crystal	case	theory	remark	peak cross-section of the O K-edge absorption (1st of 3 peaks) [Mb]	peak cross-section of the O K-edge absorption (2nd of 3 peaks) [Mb]	peak cross-section of the O K-edge absorption (3rd of 3 peaks) [Mb]
amorphous oxide with a metal composition of In:Ga:Zn = 2:1:3	O atom (neighbours In at 2.16 Å (which has 6 O), In at 2.17 Å (6 O), In at 2.19 Å (5 O), In at 2.20 Å (5 O); 2.98 Å from the defect) at an O vacancy (charge +2; the missing O was bonded to 2 In and 2 Zn; nearest metals In at 2.3 Å, In at 2.6 Å, Zn at 2.7 Å, Zn at 3.0 Å and Zn at 3.1 Å), 1 eV smearing, energy calibration from the experimental ZnO peak position	r²SCAN with a full core hole	not checked against measurements; a learned potential made the glass	1.26	0.78	0.63